rhombohedral ZnHg$_6$S$_2$Se$_5$ in R3m, +1.12% shear, axes [0001] and [1$\bar{1}$00]
functional: r²SCAN
strain energy: 0.140 meV per atom
τ: 0.146 GPa

scheelite-type calcium wolframate, -2% axial strain in the [001] direction
functional: GGA-PBEsol
strain energy: 1.821 meV per atom
stress along the uniaxial loading direction (positive for tension): -2.312 GPa

beta-tellurium(VI) oxide, (0001) biaxial strain, ε = -1.2%
functional: r²SCAN
strain energy: 2.003 meV per atom
direction-averaged in-plane stress σ$_{ip}$ (positive for tension): -1.963 GPa

monoclinic Ge$_2$STe in Cm, (001) biaxial strain, ε = -1%
functional: DFT-LDA
strain energy: 1.174 meV per atom
direction-averaged in-plane stress σ$_{ip}$ (positive for tension): -0.856 GPa

trigonal Zn$_2$MgS$_3$ in P3m1, (0001) biaxial strain, ε = +0.5%
functional: GGA-PBEsol
strain energy: 0.235 meV per atom
direction-averaged in-plane stress σ$_{ip}$ (positive for tension): 0.670 GPa

tetragonal Si$_5$C$_3$Ge$_2$ in I$\bar{4}$m2, (001) biaxial strain, ε = -0.8%
functional: PET-OMAD-S (machine-learned potential)
strain energy: 0.736 meV per atom
direction-averaged in-plane stress σ$_{ip}$ (positive for tension): -1.069 GPa

rhombohedral Zn$_3$BeTe$_4$ in R3m, +6.75% shear, axes [1$\bar{1}$00] and [0001]
functional: PET-OMAD-S (machine-learned potential)
strain energy: 8.884 meV per atom
τ: 1.604 GPa

rhombohedral AlGa$_3$P$_2$As$_2$ in R3m, (11$\bar{2}$0) biaxial strain, ε = +2%
functional: DFT-LDA
strain energy: 8.955 meV per atom
direction-averaged in-plane stress σ$_{ip}$ (positive for tension): 3.341 GPa

trigonal Ga$_4$P$_2$AsSb in P3m1, +2% [1$\bar{1}$00] uniaxial strain, lateral dimensions fixed
functional: GFN1-xTB (tight binding)
strain energy: 2.941 meV per atom
stress along the uniaxial loading direction (positive for tension): 1.946 GPa

ScGe2 in Cmcm, +3.6% uniaxial strain along [001], other dimensions held
functional: PET-OMAD-S (machine-learned potential)
strain energy: 11.08 meV per atom
stress along the uniaxial loading direction (positive for tension): 5.399 GPa

cassiterite (tin(IV) oxide), +3.6% shear, axes [001] and [110]
functional: r²SCAN
strain energy: 4.868 meV per atom
τ: 3.586 GPa

monoclinic Au$_2$Pt in C2/m, +2.4% axial strain in the [100] direction
functional: r²SCAN
remark: doubtful
strain energy: 1.589 meV per atom

Tl2ZrF6 in P-3m1, +3% biaxial strain in the (0001) plane
functional: GGA-PBEsol
strain energy: 4.195 meV per atom
direction-averaged in-plane stress σ$_{ip}$ (positive for tension): 1.248 GPa

SbS2 in C2/m, -1% biaxial strain in the (001) plane
functional: optB86b-vdW
strain energy: 1.411 meV per atom
direction-averaged in-plane stress σ$_{ip}$ (positive for tension): -0.954 GPa

BaZrAsPO8 in Cm, -2.4% biaxial strain in the (001) plane, other dimensions held
functional: PET-OMAD-S+D3(BJ) (machine-learned potential)
strain energy: 8.473 meV per atom
direction-averaged in-plane stress σ$_{ip}$ (positive for tension): -3.913 GPa

monoclinic Ti$_2$LaKO$_6$ in C2/m, +1% axial strain in the [010] direction
functional: MACE-MPA-0 (machine-learned potential)
strain energy: 0.722 meV per atom
stress along the uniaxial loading direction (positive for tension): 1.348 GPa

monoclinic gold monosulfide in C2/m, (100) biaxial strain, ε = -1.5%
functional: DFT-LDA
remark: doubtful: it relaxed to a cell whose proportions differ from the given one's by over 8%
strain energy: 1.946 meV per atom
direction-averaged in-plane stress σ$_{ip}$ (positive for tension): -1.149 GPa

hexagonal NbYN$_2$ in P6$_3$/mmc, +4.5% biaxial strain parallel to (0001), zero out-of-plane strain
functional: PET-OMAD-S (machine-learned potential)
strain energy: 76.38 meV per atom
direction-averaged in-plane stress σ$_{ip}$ (positive for tension): 21.16 GPa

anatase HfO2 in I41/amd, +1% uniaxial strain along [001]
functional: GGA-PBEsol
strain energy: 0.539 meV per atom
stress along the uniaxial loading direction (positive for tension): 1.400 GPa

hexagonal digallium trisulfide, (11$\bar{2}$0) biaxial strain, ε = +1%
functional: r²SCAN
strain energy: 1.262 meV per atom
direction-averaged in-plane stress σ$_{ip}$ (positive for tension): 0.911 GPa

zinc-blende CdTe in F-43m, +3.38% shear strain between [001] and [110]
functional: PBEsol+D3(BJ)
strain energy: 2.354 meV per atom
τ: 0.683 GPa

cinnabar-type mercury(II) telluride, +2.4% shear, axes [11$\bar{2}$0] and [0001]
functional: r²SCAN
strain energy: 0.885 meV per atom
τ: 0.357 GPa

wurtzite GaN in P63mc, +4.5% shear strain between [11-20] and [1-100]
functional: DFT-LDA
strain energy: 7.984 meV per atom
τ: 5.129 GPa

Ruddlesden-Popper Ba2SnO4 in I4/mmm, +4.5% uniaxial strain along [100], other dimensions held
functional: PET-MAD-S 1.6 (machine-learned potential)
strain energy: 17.52 meV per atom
stress along the uniaxial loading direction (positive for tension): 7.030 GPa